## Bi14MoO24 (P1), gap: HSE06, wavelength: 589, thickness: 500
r2SCAN with independent particles and HSE06's gap, at long wavelengths results
static refractive index in the independent-particle approximation: 2.255
long-wavelength birefringence in the independent-particle approximation: 0.011

## rhombohedral nickel stannate (NiSnO3) (No. 148)
r²SCAN results
shear modulus G: 82 GPa
E: 215 GPa